First-principles data

With r2SCAN, we obtain for Al4NiCu3Rh4 (Amm2, no. 38) a mass per unit volume of 6.851 g/cc, a mean NN distance of 2.469 Å, a lattice parameter a of 5.568 Å, a cell parameter along the b axis of 8.521 Å, a c of 7.855 Å and an average bond length from Cu to its 10 closest atoms of 2.747 Å. With r²SCAN+SOC, we obtain for Sr3As2(100) surface (Immm, no. 71) (6.8 Å thick layer) (remark: doubtful: it includes the strain energy of another functional's geometry) an E_surf of 0.81 J/m2. With rMS-RPBEl, we obtain for a (110) surface slab of AlCa2Sr (thickness ≈ 8 Å, indices referred to the ordered cell, Y substituted for the outermost Ca) an electron work function of 2.96 eV. Calculations on GaNiZr4 (P4/mcc, no. 124) with HSE06 yield a mean density of states in a window of roughly ±0.4 eV centred on E_F of 0.891 states/eV per atom, a C11 of 109.5 GPa, a C12 of 172.0 GPa, a C13 of 84.18 GPa, a C33 of 160.8 GPa and a C44 of -14.33 GPa. Calculations on Pt4HfS2Se8 (Cm, no. 8) with PET-OMat-S (machine-learned potential) (remark: doubtful: it includes the strain energy of another functional's geometry) yield a formation enthalpy of -0.55 eV/atom. Calculations on GaTi2N (R3m, no. 160) with HISS yield a mean density of states in a window of roughly ±0.2 eV centred on E_F of 0.326 states/eV per atom and an average Fermi velocity of 4.984 10⁵ m/s. Calculations on NbTa4C5(001) surface (I4/m, no. 87) (8.9 Å thick layer) with r²SCAN+SOC (remark: doubtful: it includes the strain energy of another functional's geometry) yield an E_surf of 1.61 J/m2. Calculations on the (010) surface of alpha-Li2IrO3 (C2/m) (4.2 Å film) with SevenNet-l3i5 (machine-learned potential) yield an E_surf of 1.87 J/m2.